First-principles data

When neutral antisite S on the Sb sublattice in ullmannite (NiSbS) (24-atom simulation cell, with respect to the elemental phases) is calculated with DFT (PBEsol), the formation energy is 0.6 eV.
We ran PET-OMAD-S (machine-learned potential) on a neutral Ga interstitial in Ga2AlP3 (space group Imm2) (30-atom cell, from the pure elements) and found that its formation energy is 2.6 eV.
We ran DFT (r2SCAN) on a neutral Al vacancy in IrCoAl4 (space group P4/mmm) (24-atom cell, from the pure elements) (remark: doubtful: it includes the strain energy of another functional's geometry) and found that its formation energy is 2.0 eV.
We ran DFT (r2SCAN) on a neutral In-on-As antisite in zinc-blende InAs (space group F-43m) (32-atom cell, As-rich) (remark: doubtful: it includes the strain energy of another functional's geometry) and found that its formation energy is 3.1 eV.
When a neutral vacancy on the W sublattice in hexagonal WSi2 (Si-rich environment, 27 atoms per supercell) is calculated with PET-OMAD-S (machine-learned potential), the formation energy is 1.3 eV.
When a neutral vacancy on the Ir sublattice in TiIrO4 (space group Cmmm) (24-atom simulation cell, with respect to the elemental phases) is calculated with PW91 (remark: doubtful: it includes the strain energy of another functional's geometry), the formation energy is 3.2 eV.
When a neutral Si vacancy (site 3 of 4) in SnSi7 (space group P-4m2) (32-atom cell, Si-rich) is calculated with optB86b-vdW (remark: doubtful: it includes the strain energy of another functional's geometry), the formation energy is 3.4 eV.
When a neutral Bi vacancy in SnBiSbTe4 (space group C2/m) (42-atom cell, from the pure elements) is calculated with DFT-LDA (remark: doubtful: it includes the strain energy of another functional's geometry), the formation energy is 2.3 eV.
We ran DFT (PBEsol) on a neutral N vacancy (next to 4 Si) in GeSi5N8 (space group F-43m) (28-atom cell, from the pure elements) and found that its formation energy is 5.2 eV.
When a neutral interstitial H atom in rock-salt ZrN (space group Fm-3m) (Zr-rich environment, 54 atoms per supercell) is calculated with DFT (PBE) (remark: doubtful), the formation energy is 1.6 eV.
We ran DFT-LDA on a neutral vacancy on the Ga sublattice (site 2 of 2) in Ga2AlBSb4 (space group R3m) (32-atom simulation cell, with respect to the elemental phases) (remark: doubtful: it includes the strain energy of another functional's geometry) and found that its formation energy is 1.7 eV.
When a neutral Li interstitial in rutile SnO2 (space group P42/mnm) (24-atom cell, Sn-rich) is calculated with MACE-MPA-0 (machine-learned potential), the formation energy is -1.1 eV.
We ran r2SCAN+D3(BJ) on a neutral vacancy on the Se sublattice (site 1 of 4) in WMo3Se8 (space group P-6m2) (36-atom simulation cell, with respect to the elemental phases) and found that its formation energy is 3.3 eV.
When a neutral vacancy on the O sublattice (site 2 of 4) in Hf3ZrO8 (space group P-4m2) (48-atom simulation cell, with respect to the elemental phases) is calculated with DFT-LDA, the formation energy is 6.8 eV.
When a neutral Hf vacancy in Hf4Co7Ge6 (space group Im-3m) (34-atom cell, from the pure elements) is calculated with DFT (PBE) (remark: doubtful: it includes the strain energy of another functional's geometry), the formation energy is 2.7 eV.
We ran MS2 on neutral antisite Hg on the S sublattice in HgZnSSe (space group R3m) (28-atom simulation cell, with respect to the elemental phases) (remark: doubtful: it includes the strain energy of another functional's geometry) and found that its formation energy is 2.2 eV.
We ran DFT (PBEsol) on a neutral Nb-on-Lu antisite (site 2 of 2) in Lu2TaNbO8 (space group P2) (24-atom cell, from the pure elements) and found that its formation energy is 4.9 eV.
We ran DFT (PBE) on neutral antisite Ge on the Sn sublattice (site 2 of 2) in SnSi2Ge3 (space group P1) (24-atom simulation cell, with respect to the elemental phases) (remark: doubtful) and found that its formation energy is -0.3 eV.
We ran DFT (PBE) on neutral antisite Ti on the Ba sublattice (site 1 of 2) in BaTiO3 (space group C2221) (30-atom simulation cell, with respect to the elemental phases) and found that its formation energy is 2.9 eV.
When a neutral Se vacancy in LiAlSe2 (space group R-3m) (28-atom cell, from the pure elements) is calculated with PBE+D2 (remark: doubtful: it includes the strain energy of another functional's geometry), the formation energy is 3.6 eV.
When a neutral vacancy on the N sublattice (site 3 of 3) in Ti2TaN3 (space group P-3m1) (48-atom simulation cell, with respect to the elemental phases) is calculated with DFT (PBEsol), the formation energy is 2.0 eV.
We ran DFT (PBEsol) on neutral antisite Ge on the Ca sublattice (site 2 of 2) in Ca2GeO4 (space group P21/c) (28-atom simulation cell, with respect to the elemental phases) and found that its formation energy is 4.8 eV.
We ran DFT (PBE) on the neutral O self-interstitial in wurtzite ZnO (space group P63mc) (O-rich environment, 36 atoms per supercell) and found that its formation energy is 1.8 eV.
When a neutral C vacancy (site 2 of 2) in Nb4C3 (space group R-3m) (28-atom cell, Nb-rich) is calculated with DFT (PBE) (remark: doubtful: it includes the strain energy of another functional's geometry), the formation energy is -0.5 eV.
We ran PBE+D3(BJ) on neutral antisite Se on the W sublattice in 2H-WSe2 (24-atom supercell at +1% equibiaxial strain parallel to (0001), Se-rich growth conditions) and found that its formation energy is 2.9 eV.
We ran DFT (r2SCAN) on a neutral vacancy on the Al sublattice (site 2 of 2) in MnZnAl4Te8 (space group P1) (28-atom simulation cell, with respect to the elemental phases) (remark: doubtful: it includes the strain energy of another functional's geometry) and found that its formation energy is 3.1 eV.
When a neutral vacancy on the O sublattice in spinel ZnGa2O4 (space group Fd-3m) (28-atom simulation cell, with respect to the elemental phases) is calculated with DFT (PBEsol), the formation energy is 5.0 eV.
When a neutral vacancy on the Hf sublattice in CaHfCd6 (space group P4/mmm) (32-atom simulation cell, with respect to the elemental phases) is calculated with PET-OMat-S (machine-learned potential), the formation energy is 0.5 eV.
We ran DFT (PBEsol) on a neutral Al vacancy (4-fold site) in ScAl3C3 (space group P63/mmc) (42-atom cell, from the pure elements) (remark: doubtful) and found that its formation energy is 5.5 eV.
We ran DFT (PBEsol) on neutral antisite Ir on the vanadium sublattice in VIr3 (space group I4/mmm) (Ir-rich environment, 32 atoms per supercell) and found that its formation energy is 0.0 eV.
We ran r2SCAN+D3(BJ)-ATM on neutral antisite Al on the In sublattice in AlIn3P4 (space group P-43m) (32-atom simulation cell, with respect to the elemental phases) and found that its formation energy is -0.7 eV.
We ran PET-MAD-S 1.6 (machine-learned potential) on a neutral vacancy (site 2 of 2) in 9R Li (space group R-3m) (48-atom simulation cell, with respect to the elemental phases) and found that its formation energy is 0.6 eV.